4H-silicon carbide (P63mc), Cl atom occupying a C lattice site, 4H polytype, charge 0, spin 1/2, on the hexagonal site of C, about Cs symmetry, nucleus: Cl with 3 Si at 2.20 to 2.51 Å, part of the defect, 2.51 Å from the atom with the most spin
functional: PBEsol on HSE06 geometries
remark: the isotropic part lacks core polarization; in a test radical the isotropic part was over 25% off the all-electron value
³⁵Cl isotropic hyperfine coupling constant: 41.6 MHz
axial part b of the chlorine-35 hyperfine interaction (where A∥ = a + 2b): 2.07 MHz